Calculated properties

At the PBE level, Al3In5O12 (space group P1) (remark: doubtful) shows a hole mass (harmonic mean over directions) of 2.829 m_e.
At the HSE06@PBE level, an ultrathin sheet of Bi2Te2Se (space group R-3m, No. 166) (1-layer-thick film) shows an ionization potential of 5.65 eV.
At the MACE-MPA-0+D3(BJ) (machine-learned potential) level, a neutral Ti vacancy in rutile TiO2 (space group P42/mnm) (24-atom cell, O-rich) shows a formation energy of 5.25 eV.
At the PET-MAD-S 1.6 (machine-learned potential) level, a neutral lithium interstitial defect in IrWO5 (space group Amm2, No. 38) (28-atom supercell, elemental reference states) shows a formation energy of -2.68 eV.
According to PBEsol, the (111) surface of W3Ag (space group Pm-3m) (6.9 Å film) has a density of states within about 0.2 eV of the Fermi level of 1.275 states/eV per atom.
According to PBEsol, a (010) film of Ga2Se3 (about 12 Å thick) has a lattice constant a of 6.653 Å, a lattice constant b of 6.664 Å, a mean distance to the nearest neighbour of 2.379 Å and a height between the outermost atoms of 10.12 Å.
At the MACE-MPA-0 (machine-learned potential) level, a neutral aluminum vacancy defect (site 1 of 3) in Be2Al3GaO8 (space group Pm, No. 6) (42-atom supercell, elemental reference states) shows a formation energy of 11.59 eV.
According to PBE, a (010)-oriented surface of HfZrSi2 (space group P2_1/m, No. 11) (film thickness 3.8 Å) has a density of states within about 0.2 eV of the Fermi level of 0.628 states/eV per atom.
At the r2SCAN+rVV10 level, phosphorus on the sulfur site (next to 3 Ta) in TaWS2Se2 (space group P3m1, No. 156) (x_P = 25%) shows a density of states within about 0.4 eV of the Fermi level of 0.319 states/eV per atom.
At the PBEsol level, the (11-20) surface of Ti2CN (space group R-3m) (8.9 Å film) shows a density of states within about 0.2 eV of the Fermi level of 0.433 states/eV per atom.
At the PBEsol level, the (11-20) surface of InAlPAs (space group R3m) (8.2 Å film) shows a computed band gap of 1.24 eV.
At the vdW-DF-C09 level, an ultrathin sheet of As3Sb3Se4Te5 (remark: doubtful) shows an electron affinity of 4.13 eV.
At the PBE level, YInSc4Al4N10 (space group P-1) shows a mean distance from In to its 6 nearest neighbours of 2.308 Å.
According to PBEsol, a (110)-oriented surface of MgCdSe2 (space group I-42d, No. 122) (film thickness 17.0 Å) has an ionization potential of 6.03 eV.
At the PBEsol level, the neutral vacancy in trigonal Se (27 atoms per supercell) shows a mean outward shift of the defect site's first shell of neighbours of -0.215 Å and a largest shift of a host atom of 0.256 Å.
At the HSE06 level, a (10-10)-oriented surface of wurtzite InN (film thickness 9.3 Å) shows an electron affinity of 4.66 eV. Experimentally, InN (P63mc) has an electron affinity of 5.7 eV.